## atomic Si on the Cu(110) surface, 1.8 Si atoms/nm², most stable site
rev-vdW-DF2 results
largest displacement of a host atom: 0.15 Å
strain energy of the host lattice: 0.13 eV

## amorphous Ga-Zn-O with Ga:Zn = 5:1, O atom (bonded to 2 Ga and 1 Zn; 2.77 Å from the defect) at an O vacancy with one H 2.4 Å away (charge -1; as H on metal; the missing O was bonded to 3 Ga; the metals nearest to the vacant site are Ga at 1.5 Å, Ga at 1.7 Å, Ga at 2.1 Å, Ga at 3.1 Å and Zn at 3.4 Å)
r²SCAN results
remark: not checked against measurements; a learned potential made the glass; metals trap two of the electrons; without the cell's charged background, about 0.2 eV higher per unit of positive charge; with the core hole its sign may differ
initial-state O 1s binding-energy shift (relative to its element's mean in the defect-free film): -0.71 eV
initial-state O 1s binding-energy shift (relative to the same atom without the defect): -0.20 eV

## wurtzite Zn₀.₆₇Mg₀.₃₃O(0001) capacitor with Hf(0001) electrodes under short-circuit boundary conditions, 8 cation monolayers, zigzag-chain minority-cation order, hcp Hf epitaxially strained to the film, single-domain state
LDA on r²SCAN+rVV10 geometries results
remark: the same calculation in HSE06 missed its lab check; an interface reacted; a band edge is near the Fermi level in r2SCAN+rVV10, so carriers may spill into the film
electron barrier (interface that the polarization points away from): -0.60 eV
electron barrier (interface that the polarization points toward): -0.47 eV
hole barrier (interface that the polarization points away from): 2.26 eV
hole barrier (interface that the polarization points toward): 2.13 eV

## underdense amorphous InGaZnO₄ of density 5.53 g/cm³, O atom (bonded to 2 In and 1 Ga; 2.93 Å from the defect) at an O vacancy with one H 2.7 Å away (charge -1; as H on metal; the missing O was bonded to 2 In and 1 Zn; the metals nearest to the vacant site are Zn at 1.7 Å, In at 1.7 Å, In at 2.3 Å, Zn at 3.2 Å and In at 3.3 Å)
r²SCAN results
remark: not checked against measurements; a learned potential made the glass; metals trap two of the electrons, and in HSE06 such forms are almost never as stable as charge +1; without the cell's charged background, about 0.2 eV higher per unit of positive charge; with the core hole its sign may differ
initial-state O 1s binding-energy shift (relative to its element's mean in the defect-free film): -0.01 eV
initial-state O 1s binding-energy shift (relative to the same atom without the defect): -0.01 eV

## reaction Ni(CH3CH(CH2)CH3)Cl* → NiCl* + CH3CH(CH2)CH3* on Al-terminated NiAl(100)
r²SCAN+rVV10//rev-vdW-DF2 results
remark: the same calculation in rev-vdW-DF2 missed its lab check; the saddle has no imaginary mode on a rigid slab
activation barrier from the adsorbed reactant: 0.51 eV

## bare AlN(10-10), O atom (bonded to C, and to Al of the surface; O-C 1.19 Å, O-surface Al 1.97 Å) of intact adsorbed CoCp(CO)2, coverage 1.08 per nm²
HSE06 ΔSCF on r²SCAN+rVV10 geometries results
remark: its lab check passed, but had no case like this
core-level O 1s binding energy (from the vacuum level of the adsorbate-free surface, calibrated to one measured line): 538.54 eV

## pristine (001) facet of m-HfO₂, surface Hf atom (bonded to 6 O, and to F of the adsorbate; 1.1 Å below the adsorbate-free surface's top heavy atom) beside reacted MoF6 (split into F4Mo (on Hf and O) and 2 × F (on Hf)), adsorbate coverage of 0.95 per nm²
HSE06 ΔSCF on r²SCAN+rVV10 geometries results
remark: its lab check passed, but had no case like this; the surface is metastable, as it has a lower form; its calibration, in a metal, may not carry over; other products may be lower; less sure for a transition metal in a compound
core-level Hf 4f7/2 binding energy (from the vacuum level of the adsorbate-free surface, calibrated to one measured line): 22.07 eV

## Si-Cl bond scission by HF in the halogen-etched Si model cluster Si(SiH₃)₃-Cl in water, no extra explicit H2O, [etchant] = 1 M, direct route, no adduct
ωB97M-V/SMD//B3LYP-D4 results
remark: this method missed its lab check; the change with temperature is unreliable
Gibbs energy barrier at 80 °C (largest rise from the reactants or any minimum reached first): 158.3 kJ/mol
log10 of the Eyring rate per bond in s⁻¹ (80 °C, 1 mol/L of etchant): -10.6

## unsaturated bond on a Ga atom bonded to three N atoms, close to the interface of SiO₂ on the polar faces of Al₀.₂₅Ga₀.₇₅N, 0.6 Å into the Al0.25Ga0.75N from interface 1, the metal face, (0001), of Al0.25Ga0.75N against SiO2, total charge 0, reaction: Ga-H + H′2 → Ga-H′ + HH′
HISS results
remark: one path at one site in one model; more than one step, with one saddle converged; not checked against measurements
energy of the transition state relative to the neutral passivated site alone and H2 in the gas: 0.55 eV

## Ru4 adsorbed on the fluorinated α-Al₂O₃(0001) surface with 15.3 bridging F atoms per nm², lowest in energy among the flat-lying isomers
r²SCAN+rVV10 results
remark: its magnetic state differs between methods
shortest Ru-Ru distance within the cluster: 2.20 Å
shortest distance to a surface F atom: 3.38 Å
net Bader charge on the cluster: 0.10 e
net Hirshfeld spin moment on the cluster: 0.0 μB
adhesion energy against the free cluster frozen in this shape (positive if bound): 0.43 eV

## monoclinic Ga₂O₃, defect pair of the Ga vacancy and an interstitial H atom, Ga site surrounded by 4 O atoms averaging 1.84 Å away, m_tot(q = 0) = 2 μB, m_tot(q = -1) = 1 μB, q = 0 not in its ground-state configuration
HISS results
remark: one charge is never the lowest (negative U); the spin is unsure; such values missed their lab check
emission width at 0 K (electron capture at charge 0): 0.65 eV

## a single Mn adatom at a B step (with a triangular microfacet) of Pt(111)
r²SCAN+rVV10 results
remark: this method missed its lab check on barriers; the slab's magnetism may be an artefact
hopping barrier on the upper terrace: 0.168 eV
hopping barrier along the step's foot: 0.310 eV
barrier for descending the step by a hop, from its upper edge: 0.485 eV
Ehrlich-Schwoebel barrier by a hop (descent saddle less terrace saddle): 0.387 eV
barrier for descending the step by exchange, from its upper edge: 0.608 eV
Ehrlich-Schwoebel barrier by exchange (descent saddle less terrace saddle): 0.510 eV